First-principles data

Compound  Symmetry  Case  Theory  Result
O8 Pb6 Si1  P6₃mc  on the lattice of Sn6SiO8  r2SCAN  theoretical E_g (direct) 2.395 eV
Ge1 S4 Sn1  P2/m  +2.25% shear strain between [010] and [001]  LDA  CBM effective mass 0.37 m_0
purple plague (Al2Au)  Fm-3m  -  PET-OMat-S (machine-learned potential)  lowest optical-branch frequency at the BZ center (negative for an imaginary mode) 202.8 cm⁻¹
C2 N2 Ti3 V1  R3̄m  -  PBE  volume 9.6 A^3/atom